ZrN(100) surface carrying 28.6 adsorbed oxygen atoms per nm², with no adsorbates beforehand, 0.84 nm^2 surface supercell | r²SCAN+rVV10 (remark: a rebuilt layer, which a real surface needn't reach; from a provisional projection; its electronic state is in doubt; the slab may be too thin) | ICOHP_avg,before of retained Zr–N back bonds for surface Zr that ends up bonded to 5 added O -3.76 eV | average Zr-N back-bond ICOHP after surface modification (unbroken bonds, surface Zr with 5 added O) -3.31 eV
H-adsorbed cubic TaN(100) (θ = 7.8 H/nm², initially adsorbate-free surface), 0.77 nm^2 surface supercell | r²SCAN+rVV10 (remark: a rebuilt layer, which a real surface needn't reach; from a provisional projection; r2SCAN+rVV10's magnetism here may be an artefact; the starting surface has a lower form) | avg. ICOHP(Ta–N) before modification (intact back bonds, lifted surface Ta bound to 3 added H) -2.75 eV | ⟨ICOHP⟩ of intact Ta–N back bonds after modification (lifted surface Ta carrying 3 added H) -4.34 eV